DFT results

| Formula | Space group | System | Theory | ⟨d(B–Si)⟩ (defect B, 3 neighbors, 64-site cell, 1 k-point) [angstrom] | Total spin moment m_spin [Bohr magnetons] |
|---|---|---|---|---|---|
| diamond cubic Si | Fd-3m | B on Si's site next to Te on Si's site, charge +1, C3v symmetry | DFT-r2SCAN | 2.086 | 0 |